First-principles data

We ran r2SCAN meta-GGA on SrLaPSe (space group R3m) ((0001) plane strained biaxially by +0.8%) and found that its frequency of the lowest Γ-point optical mode (negative values denote imaginary frequencies) is 92.74 cm^-1, its direction-averaged optical dielectric constant is 7.241 and its long-wavelength index of refraction (isotropic average) is 2.691.

We ran r2SCAN meta-GGA on Sc3HfTi2P6 (space group C2/m) and found that its V/N is 17.4 Å³ per atom.

When SrPdAg4 (space group P-6m2) ((10-10) plane strained biaxially by -2%) is calculated with r2SCAN meta-GGA, the DOS near E_F (about ±0.2 eV) is 0.277 states/eV per atom, the energy relative to the unstrained structure is 7.765 meV/atom and the average of the two in-plane principal stresses (tension taken as positive) is -2.917 GPa.

When Tl3PS3 (space group R3m) is calculated with r2SCAN meta-GGA, the V/N is 26.7 Å³ per atom.

When ScIr2In (space group Fm-3m) is calculated with HSEsol, the DOS near E_F (about ±0.2 eV) is 0.088 states/eV per atom.

We ran PET-OMat-S (machine-learned potential) on ordered HgS0.2Se0.6Te0.2 (space group Imm2) (remark: without LO-TO splitting) and found that its highest-frequency Γ mode without LO–TO splitting is 207 cm^-1.

When Cu3Au-type TaIr3 (external pressure of 8 GPa) is calculated with PET-MAD-S 1.6 (machine-learned potential), the frequency of the lowest Γ-point optical mode (negative values denote imaginary frequencies) is 145.3 cm^-1.

We ran DFT (PBEsol) on BaSrPd2Al4 (space group Amm2) and found that its frequency of the lowest Γ-point optical mode (negative values denote imaginary frequencies) is 67.70 cm^-1, its e-ph coupling constant is 0.363 and its electron mean free path λ (300 K) is 7.451 nm.

We ran r2SCAN+SOC on YTiInAl (space group P4mm) (remark: not the ground state) and found that its DOS near E_F (about ±0.2 eV) is 0.469 states/eV per atom, its max. atomic spin moment m_s is 1.034 μ_B and its largest magnitude of the atomic orbital moment μ_L is 0.028 μ_B.

We ran DFT-LDA on Hf3CN (space group R3m) and found that its ΔE_f is -1.34 eV atom⁻¹.

When SrAuCuGe2 (space group I-4m2) is calculated with optB88-vdW, the ΔE_f is -0.45 eV atom⁻¹.

When HfSnS4 (space group P-3m1) is calculated with r2SCAN+D3(BJ), the V/N is 22.6 Å³ per atom.

We ran rVV10 on SOF2 (space group Pca21) and found that its frequency of the lowest Γ-point optical mode (negative values denote imaginary frequencies) is 24.92 cm^-1.

We ran GFN1-xTB (tight binding) on ordered Sn0.2Ge0.8 (space group R3m) and found that its Voigt–Reuss–Hill shear modulus is 25.85 GPa, its Young's modulus (Voigt–Reuss–Hill average) is 68.50 GPa, its elastic modulus C11 is 98.26 GPa, its elastic modulus C12 is 49.24 GPa, its elastic modulus C13 is 44.42 GPa and its elastic modulus C33 is 114.7 GPa.

We ran r2SCAN meta-GGA on ScGaAl2N4 (space group P2/m) and found that its calculated density is 4.986 g/cm^3, its ⟨d_NN⟩ is 2.065 Å, its lattice parameter along the a axis is 5.124 Å, its length of lattice vector b is 2.988 Å, its unit-cell parameter c is 5.173 Å and its ∠(a, c) of the conventional cell is 109.2 deg.

We ran optPBE-vdW on Nb2CrCN2 (space group Pm) and found that its calculated E_gap is 0.00 eV.